* RbCuWO<sub>4</sub> (#82), +3% biaxial strain in the (001) plane: DFT (PBEsol) average volume per atom 19 Å3/atom